DFT results

- F-for-O substitution in amorphous In-Ga oxide with 1 In to every 1 Ga, at an O site originally bonded to Ga at 1.84 Å, Ga at 1.86 Å, In at 2.08 Å: DFT-HSE06 (remark: a learned potential made the glass; not checked against measurements; one site in one model) O vacancy filling energy relative to ½F₂ (q = 0 empty, q = +1 filled, E_F at the CBM, negative if exothermic) -4.44 eV, O vacancy filling energy relative to ½F₂ (q = +2 empty, q = +1 filled, E_F at the CBM, negative if exothermic) -3.66 eV
- F-for-O substitution in amorphous In-Zn oxide with 1 In to every 2 Zn, at an O site originally bonded to Zn at 1.99 Å, In at 2.17 Å, In at 2.19 Å, In at 2.35 Å: HSE06 (relaxed in HSE06) (remark: a learned potential made the glass; not checked against measurements; one site in one model) O vacancy filling energy relative to ½F₂ (q = +2 empty, q = +1 filled, E_F at the CBM, negative if exothermic) -4.36 eV
- O-site F dopant in a-In₂O₃, at an O site originally bonded to In at 2.07 Å, In at 2.08 Å, In at 2.14 Å: DFT-HSE06 (remark: a learned potential made the glass; not checked against measurements; one site in one model) O vacancy filling energy relative to ½F₂ (q = 0 empty, q = +1 filled, E_F at the CBM, negative if exothermic) -5.08 eV, O vacancy filling energy relative to ½F₂ (q = +2 empty, q = +1 filled, E_F at the CBM, negative if exothermic) -4.00 eV
- F on O's site in amorphous In-Ga-Zn oxide (In:Ga:Zn = 3:2:1), at an O site originally bonded to Ga at 1.98 Å, Ga at 2.11 Å, In at 2.12 Å, In at 2.19 Å: HISS (remark: a learned potential made the glass; not checked against measurements; one site in one model) O vacancy filling energy relative to ½F₂ (q = 0 empty, q = +1 filled, E_F at the CBM, negative if exothermic) -4.36 eV, O vacancy filling energy relative to ½F₂ (q = +2 empty, q = +1 filled, E_F at the CBM, negative if exothermic) -4.98 eV
- nitrogen substituting for oxygen in amorphous indium gallium zinc oxide (In:Ga:Zn = 2:3:1), at an O site originally bonded to Ga at 1.85 Å, Ga at 2.02 Å, In at 2.09 Å: DFT-r2SCAN (remark: a learned potential made the glass; not checked against measurements, and a related check on crystals missed; one site in one model; includes a lasting rearrangement of the glass) O vacancy filling energy relative to ½N₂ (q = 0 empty, q = -1 filled, E_F at the CBM, negative if exothermic) 1.02 eV, O vacancy filling energy relative to ½N₂ (q = +2 empty, q = -1 filled, E_F at the CBM, negative if exothermic) 1.74 eV
- Cl on O's site in amorphous Ga-Zn oxide (Ga:Zn = 2:1), at an O site originally bonded to Ga at 1.82 Å, Ga at 1.84 Å, Zn at 1.95 Å: DFT-HSE06 (remark: a learned potential made the glass; not checked against measurements; one site in one model; includes a lasting rearrangement of the glass) O vacancy filling energy relative to ½Cl₂ (q = 0 empty, q = +1 filled, E_F at the CBM, negative if exothermic) -0.75 eV, O vacancy filling energy relative to ½Cl₂ (q = +2 empty, q = +1 filled, E_F at the CBM, negative if exothermic) -1.91 eV
- nitrogen substituting for oxygen in amorphous indium gallium zinc oxide (In:Ga:Zn = 2:1:2), at an O site originally bonded to Zn at 2.03 Å, Zn at 2.08 Å, In at 2.11 Å, In at 2.25 Å: HSE06 (relaxed in HSE06) (remark: a learned potential made the glass; not checked against measurements, and a related check on crystals missed; one site in one model; the glass itself moved as HSE06 relaxed it) O vacancy filling energy relative to ½N₂ (q = 0 empty, q = -1 filled, E_F at the CBM, negative if exothermic) 0.73 eV, O vacancy filling energy relative to ½N₂ (q = +2 empty, q = -1 filled, E_F at the CBM, negative if exothermic) 1.31 eV
- chlorine substituting for oxygen in amorphous indium gallium zinc oxide (In:Ga:Zn = 5:1:3), at an O site originally bonded to Zn at 1.99 Å, In at 2.05 Å, In at 2.09 Å: DD-PBE0 (remark: a learned potential made the glass; not checked against measurements; one site in one model) O vacancy filling energy relative to ½Cl₂ (q = 0 empty, q = +1 filled, E_F at the CBM, negative if exothermic) -1.49 eV, O vacancy filling energy relative to ½Cl₂ (q = +2 empty, q = +1 filled, E_F at the CBM, negative if exothermic) -2.17 eV
- fluorine substituting for oxygen in amorphous indium gallium zinc oxide (In:Ga:Zn = 1:3:2), at an O site originally bonded to Ga at 1.82 Å, Zn at 1.99 Å, Zn at 2.00 Å, Zn at 2.02 Å: DFT-HSE06 (remark: a learned potential made the glass; not checked against measurements; one site in one model) O vacancy filling energy relative to ½F₂ (q = 0 empty, q = +1 filled, E_F at the CBM, negative if exothermic) -4.23 eV, O vacancy filling energy relative to ½F₂ (q = +2 empty, q = +1 filled, E_F at the CBM, negative if exothermic) -4.62 eV
- Cl-for-O substitution in amorphous Ga-Zn oxide with 1 Ga to every 5 Zn, mean over sites: DFT-HSE06 (remark: a learned potential made the glass; not checked against measurements) O vacancy filling energy relative to ½Cl₂ (q = 0 empty, q = +1 filled, E_F at the CBM, negative if exothermic) -1.47 eV, O vacancy filling energy relative to ½Cl₂ (q = +2 empty, q = +1 filled, E_F at the CBM, negative if exothermic) -2.44 eV
- substitutional fluorine impurity (F_O) in low-density (5.53 g cm⁻³) amorphous InGaZnO₄, at an O site originally bonded to In at 2.13 Å, In at 2.16 Å, In at 2.22 Å, In at 2.34 Å: DFT-HSE06 (remark: a learned potential made the glass; not checked against measurements; one site in one model) O vacancy filling energy relative to ½F₂ (q = 0 empty, q = +1 filled, E_F at the CBM, negative if exothermic) -4.03 eV, O vacancy filling energy relative to ½F₂ (q = +2 empty, q = +1 filled, E_F at the CBM, negative if exothermic) -5.28 eV
- N-for-O substitution in amorphous In-Zn oxide with 1 In to every 1 Zn, at an O site originally bonded to Zn at 1.97 Å, In at 2.17 Å, In at 2.17 Å, In at 2.22 Å: DD-PBE0 (remark: a learned potential made the glass; not checked against measurements, and a related check on crystals missed; one site in one model) O vacancy filling energy relative to ½N₂ (q = 0 empty, q = -1 filled, E_F at the CBM, negative if exothermic) 0.60 eV, O vacancy filling energy relative to ½N₂ (q = +2 empty, q = -1 filled, E_F at the CBM, negative if exothermic) 0.65 eV
- Cl-for-O substitution in amorphous In-Ga oxide with 1 In to every 2 Ga, at an O site originally bonded to Ga at 1.86 Å, Ga at 1.87 Å, Ga at 2.06 Å: DFT-HSE06 (remark: a learned potential made the glass; not checked against measurements; one site in one model; includes a lasting rearrangement of the glass) O vacancy filling energy relative to ½Cl₂ (q = 0 empty, q = +1 filled, E_F at the CBM, negative if exothermic) -2.34 eV, O vacancy filling energy relative to ½Cl₂ (q = +2 empty, q = +1 filled, E_F at the CBM, negative if exothermic) -2.03 eV
- Cl-for-O substitution in amorphous Ga-Zn oxide with 1 Ga to every 1 Zn, at an O site originally bonded to Ga at 1.84 Å, Ga at 1.89 Å, Zn at 1.91 Å: DD-PBE0 (remark: a learned potential made the glass; not checked against measurements; one site in one model) O vacancy filling energy relative to ½Cl₂ (q = 0 empty, q = +1 filled, E_F at the CBM, negative if exothermic) -0.78 eV, O vacancy filling energy relative to ½Cl₂ (q = +2 empty, q = +1 filled, E_F at the CBM, negative if exothermic) -3.21 eV
- nitrogen substituting for oxygen in amorphous indium gallium zinc oxide (In:Ga:Zn = 2:1:3), at an O site originally bonded to Ga at 1.87 Å, Zn at 1.97 Å, Zn at 2.02 Å, Zn at 2.20 Å: DFT-HSE06 (remark: a learned potential made the glass; not checked against measurements, and a related check on crystals missed; one site in one model) O vacancy filling energy relative to ½N₂ (q = 0 empty, q = -1 filled, E_F at the CBM, negative if exothermic) 0.30 eV, O vacancy filling energy relative to ½N₂ (q = +2 empty, q = -1 filled, E_F at the CBM, negative if exothermic) 1.18 eV
- fluorine substituting for oxygen in amorphous indium gallium zinc oxide (In:Ga:Zn = 1:4:1), at an O site originally bonded to Zn at 1.96 Å, Zn at 1.98 Å, Ga at 2.02 Å, In at 2.17 Å: DD-PBE0 (remark: a learned potential made the glass; not checked against measurements; one site in one model) O vacancy filling energy relative to ½F₂ (q = 0 empty, q = +1 filled, E_F at the CBM, negative if exothermic) -4.01 eV, O vacancy filling energy relative to ½F₂ (q = +2 empty, q = +1 filled, E_F at the CBM, negative if exothermic) -5.33 eV
- Cl on O's site in amorphous In-Zn oxide (In:Zn = 5:1), mean over sites: DD-PBE0 (remark: a learned potential made the glass; not checked against measurements; the sites that gave a value needn't be typical) O vacancy filling energy relative to ½Cl₂ (q = +2 empty, q = +1 filled, E_F at the CBM, negative if exothermic) -1.69 eV, O vacancy filling energy relative to ½Cl₂ (q = 0 empty, q = +1 filled, E_F at the CBM, negative if exothermic) -2.43 eV
- N-for-O substitution in amorphous In-Ga oxide with 3 In to every 1 Ga, at an O site originally bonded to In at 2.15 Å, In at 2.16 Å, In at 2.17 Å, In at 2.21 Å: HISS (remark: a learned potential made the glass; not checked against measurements, and a related check on crystals missed; one site in one model) O vacancy filling energy relative to ½N₂ (q = 0 empty, q = -1 filled, E_F at the CBM, negative if exothermic) -0.89 eV, O vacancy filling energy relative to ½N₂ (q = +2 empty, q = -1 filled, E_F at the CBM, negative if exothermic) -1.51 eV
- Cl on O's site in amorphous In-Ga-Zn oxide (In:Ga:Zn = 4:1:1), at an O site originally bonded to Zn at 1.96 Å, In at 2.09 Å, In at 2.14 Å, In at 2.20 Å: DFT-HSE06 (remark: a learned potential made the glass; not checked against measurements; one site in one model; includes a lasting rearrangement of the glass) O vacancy filling energy relative to ½Cl₂ (q = 0 empty, q = +1 filled, E_F at the CBM, negative if exothermic) -1.81 eV, O vacancy filling energy relative to ½Cl₂ (q = +2 empty, q = +1 filled, E_F at the CBM, negative if exothermic) -1.16 eV
- N on O's site in amorphous Ga2O3, at an O site originally bonded to Ga at 1.79 Å, Ga at 1.86 Å, Ga at 1.98 Å: DFT-HSE06 (remark: a learned potential made the glass; not checked against measurements, and a related check on crystals missed; one site in one model) O vacancy filling energy relative to ½N₂ (q = 0 empty, q = -1 filled, E_F at the CBM, negative if exothermic) -0.16 eV, O vacancy filling energy relative to ½N₂ (q = +2 empty, q = -1 filled, E_F at the CBM, negative if exothermic) -2.85 eV
- N-for-O substitution in amorphous In-Zn oxide with 1 In to every 5 Zn, at an O site originally bonded to Zn at 1.98 Å, Zn at 2.01 Å, In at 2.16 Å, In at 2.23 Å: DFT-HSE06 (remark: a learned potential made the glass; not checked against measurements, and a related check on crystals missed; one site in one model) O vacancy filling energy relative to ½N₂ (q = 0 empty, q = -1 filled, E_F at the CBM, negative if exothermic) 0.37 eV, O vacancy filling energy relative to ½N₂ (q = +2 empty, q = -1 filled, E_F at the CBM, negative if exothermic) 0.27 eV
- N-for-O substitution in amorphous In-Ga oxide with 2 In to every 1 Ga, at an O site originally bonded to In at 2.08 Å, In at 2.14 Å, In at 2.15 Å, In at 2.40 Å: HISS (remark: a learned potential made the glass; not checked against measurements, and a related check on crystals missed; one site in one model) O vacancy filling energy relative to ½N₂ (q = 0 empty, q = -1 filled, E_F at the CBM, negative if exothermic) 0.13 eV, O vacancy filling energy relative to ½N₂ (q = +2 empty, q = -1 filled, E_F at the CBM, negative if exothermic) -0.16 eV
- chlorine substituting for oxygen in amorphous indium gallium zinc oxide (In:Ga:Zn = 3:1:1), at an O site originally bonded to In at 2.06 Å, In at 2.06 Å, In at 2.17 Å: DFT-HSE06 (remark: a learned potential made the glass; not checked against measurements; one site in one model) O vacancy filling energy relative to ½Cl₂ (q = 0 empty, q = +1 filled, E_F at the CBM, negative if exothermic) -1.60 eV, O vacancy filling energy relative to ½Cl₂ (q = +2 empty, q = +1 filled, E_F at the CBM, negative if exothermic) -2.15 eV
- nitrogen substituting for oxygen in amorphous indium gallium zinc oxide (In:Ga:Zn = 2:1:1), at an O site originally bonded to Ga at 1.83 Å, Ga at 1.88 Å, In at 2.12 Å: DFT-HSE06 (remark: a learned potential made the glass; not checked against measurements, and a related check on crystals missed; one site in one model) O vacancy filling energy relative to ½N₂ (q = 0 empty, q = -1 filled, E_F at the CBM, negative if exothermic) 0.08 eV, O vacancy filling energy relative to ½N₂ (q = +2 empty, q = -1 filled, E_F at the CBM, negative if exothermic) 0.66 eV
- F-for-O substitution in amorphous Ga-Zn oxide with 1 Ga to every 2 Zn, at an O site originally bonded to Zn at 1.90 Å, Zn at 1.92 Å, Zn at 1.95 Å, Zn at 2.04 Å: DFT-HSE06 (remark: a learned potential made the glass; not checked against measurements; one site in one model) O vacancy filling energy relative to ½F₂ (q = 0 empty, q = +1 filled, E_F at the CBM, negative if exothermic) -3.82 eV, O vacancy filling energy relative to ½F₂ (q = +2 empty, q = +1 filled, E_F at the CBM, negative if exothermic) -4.61 eV
- Cl-for-O substitution in amorphous In-Ga oxide with 1 In to every 5 Ga, at an O site originally bonded to Ga at 1.87 Å, Ga at 1.91 Å, Ga at 1.92 Å: DFT-HSE06 (remark: a learned potential made the glass; not checked against measurements; one site in one model) O vacancy filling energy relative to ½Cl₂ (q = 0 empty, q = +1 filled, E_F at the CBM, negative if exothermic) -1.44 eV, O vacancy filling energy relative to ½Cl₂ (q = +2 empty, q = +1 filled, E_F at the CBM, negative if exothermic) -1.14 eV
- F-for-O substitution in amorphous In-Zn oxide with 2 In to every 1 Zn, at an O site originally bonded to In at 2.05 Å, In at 2.10 Å, In at 2.20 Å, In at 2.34 Å: DFT-HSE06 (remark: a learned potential made the glass; not checked against measurements; one site in one model) O vacancy filling energy relative to ½F₂ (q = 0 empty, q = +1 filled, E_F at the CBM, negative if exothermic) -5.10 eV, O vacancy filling energy relative to ½F₂ (q = +2 empty, q = +1 filled, E_F at the CBM, negative if exothermic) -3.42 eV
- fluorine substituting for oxygen in amorphous indium gallium zinc oxide (In:Ga:Zn = 10:1:1), at an O site originally bonded to Ga at 1.87 Å, In at 2.19 Å, In at 2.31 Å: DD-PBE0 (remark: a learned potential made the glass; not checked against measurements; one site in one model) O vacancy filling energy relative to ½F₂ (q = 0 empty, q = +1 filled, E_F at the CBM, negative if exothermic) -5.02 eV, O vacancy filling energy relative to ½F₂ (q = +2 empty, q = +1 filled, E_F at the CBM, negative if exothermic) -4.69 eV
- nitrogen substituting for oxygen in amorphous indium gallium zinc oxide (In:Ga:Zn = 1:1:4), at an O site originally bonded to Ga at 1.82 Å, Zn at 1.89 Å, Zn at 1.92 Å: DFT-r2SCAN (remark: a learned potential made the glass; not checked against measurements, and a related check on crystals missed; one site in one model; in a larger cell the conduction band may take its electrons) O vacancy filling energy relative to ½N₂ (q = 0 empty, q = -1 filled, E_F at the CBM, negative if exothermic) 0.78 eV, O vacancy filling energy relative to ½N₂ (q = +2 empty, q = -1 filled, E_F at the CBM, negative if exothermic) 0.64 eV
- F on O's site in amorphous In-Ga-Zn oxide (In:Ga:Zn = 5:1:6), mean over sites: DD-PBE0 (remark: a learned potential made the glass; not checked against measurements; the sites that gave a value needn't be typical) O vacancy filling energy relative to ½F₂ (q = +2 empty, q = +1 filled, E_F at the CBM, negative if exothermic) -4.52 eV
- chlorine substituting for oxygen in amorphous indium gallium zinc oxide (In:Ga:Zn = 1:2:1), at an O site originally bonded to Ga at 1.85 Å, Zn at 1.94 Å, In at 2.27 Å: HISS (remark: a learned potential made the glass; not checked against measurements; one site in one model) O vacancy filling energy relative to ½Cl₂ (q = 0 empty, q = +1 filled, E_F at the CBM, negative if exothermic) -2.14 eV, O vacancy filling energy relative to ½Cl₂ (q = +2 empty, q = +1 filled, E_F at the CBM, negative if exothermic) -3.92 eV